Formula, Symmetry, System, Method, K_0 [GPa], experiment
CaLaCuMnO6, Pc, -, r2SCAN+rVV10, 182, -
cubic ThVN3, Pm-3m, -, DFT (r2SCAN), 267, -
tetragonal Li7SbSe2, I4/mmm, -, DFT (r2SCAN), 34, -
orthorhombic V3AlN, Cmcm, -, DFT (r2SCAN), 173, -
monoclinic LiMg8Mn2ScV3O15, Cm, -, r2SCAN+U, 163, -
Al2V3S6, P-31c, -, DFT (r2SCAN), 93, -
cubic NiPd6Sn, Fm-3m, -, DFT (PBEsol), 189, -
tetragonal SrCu2O3, I4_1/amd, -, r2SCAN+U, 108, -
orthorhombic Mn2Al9, Amm2, -, DFT (r2SCAN), 92, -
Ti3Ta2Fe10Sn5, I4/mmm, -, DFT (r2SCAN), 142, -
skutterudite RhAs3, -, -, DFT (r2SCAN), 128, bulk modulus 130 GPa (skutterudite)
cubic PdIn, Pm-3m, -, DFT (r2SCAN), 134, -
orthorhombic NiRuSbO6, Cmmm, -, r2SCAN+U, 202, -
orthorhombic TaOsIr, Imm2, -, DFT (r2SCAN), 320, -
orthorhombic BrF3, Cmc2_1, -, r2SCAN+rVV10, 19, -
cubic Nb3Pd, Pm-3n, -, DFT (r2SCAN), 195, -
FeNi3Ge3As, Pm, -, DFT (r2SCAN), 135, -
ZnCo3N4, P-43m, -, DFT (r2SCAN), 169, -
tetragonal Mn2PtGe, P4/mmm, -, DFT (r2SCAN), 129, -
orthorhombic SiS, Pmna, -, r2SCAN+rVV10, 33, -
LiNO3, P4332, -, DFT (r2SCAN), 14, LiNO3 (R-3c): bulk modulus 40 GPa
Cu20Be6Si, Fm-3m, -, DFT (r2SCAN), 159, -
trigonal Co2Si3, P-3m1, -, DFT (r2SCAN), 210, -
hexagonal Mo5N6, P6_3/mcm, treated as non-magnetic, DFT (r2SCAN), 323, -